Calculated properties

Formula  Space group  System  Method  Remark  Result
orthorhombic ordered Al0.5In0.25Ga0.25Te  I222  -  PET-OMAD-S (machine-learned potential)  -  volume 27.4 Å³ per atom
RuCoSi2  P21  -  GGA-PBEsol  -  formation energy -0.67 eV per atom
monoclinic Hg1 Mg4 S4 Se2 Zn1  Cm  -  r2SCAN meta-GGA  -  volume 23.8 Å³ per atom
rhombohedral Ga2 In1 O6 Sc1  R3  -  r2SCAN meta-GGA  -  formation energy -2.42 eV per atom
tetragonal Br1 Ca1 P1 Sr1(110) slab  P4/mmm  12.3 Å thin film  GGA-PBE  -  electron affinity 2.58 eV
tetragonal Ir1 La1 Si3  I4mm  neutral La vacancy, 25-atom supercell, referenced to the pure elements  r2SCAN meta-GGA  doubtful: it includes the strain energy of another functional's geometry  formation energy 4.64 eV
rhombohedral Al1 In2 O6 Sc1  R3  -  LAK  doubtful: it includes the strain energy of another functional's geometry  formation energy -2.75 eV per atom
rock-salt PbSe  Fm-3m  (001) surface, 15.5 Å film  DFT-LDA  -  ionization potential 4.55 eV
ReAg2Cl6  R-3  -  GGA-PBE  not the ground state  largest spin moment on one atom 2.509 μB
fcc copper  -  substitutional Pd impurity, 1/27 substitution  MACE-MPA-0 (machine-learned potential)  -  substitution energy -0.37 eV
rocksalt hafnium mononitride  -  -  rev-vdW-DF2  -  density of states within about 0.2 eV of the Fermi level 0.314 states/eV per atom; mean Fermi velocity 10.62 10⁵ m/s
OsRhAl2  Fm-3m  (110) surface, 16.9 Å film  GGA-PBEsol  -  mean distance to the nearest neighbour 2.562 Å; distance between the film's outermost nuclei 14.81 Å; shortest distance between two atoms 2.532 Å